{"formula": "hexagonal Pd2Si (dipalladium silicide)", "sg": "P6_3/mmc, No. 194", "case": "at 6 GPa", "xc": "optB86b-vdW", "density of states within about 0.2 eV of the Fermi level [states/eV per atom]": 0.434}
{"formula": "trigonal C5GeSi4", "sg": "P3m1, No. 156", "xc": "GFN1-xTB (tight binding)", "hole mass (harmonic mean over directions) [m_e]": 0.794}
{"formula": "orthorhombic Mo2SeTe3", "sg": "Imm2, No. 44", "xc": "rev-vdW-DF2", "calculated band gap [eV]": 0.7}
{"formula": "CaI8Pb3", "case": "two-dimensional crystal, +3% biaxial strain in its plane", "xc": "DFT-PBE", "ionization potential [eV]": 6.6}
{"formula": "orthorhombic Hf3O8Si", "sg": "Pmm2, No. 25", "xc": "MACE-MPA-0+D3(BJ) (machine-learned potential)", "volume [Å³ per atom]": 11}
{"formula": "tetragonal Al2HfO6Pb", "sg": "P4/mmm, No. 123", "xc": "revPBE", "volume [Å³ per atom]": 11}
{"formula": "tetragonal Ge2HfO8Zr", "sg": "I-4, No. 82", "case": "+2% biaxial strain in the (100) plane", "xc": "DFT-PBE", "calculated band gap [eV]": 3.7}
{"formula": "SiGe", "sg": "Imm2", "xc": "Tersoff (force field)", "elastic Debye temperature [K]": 449.8}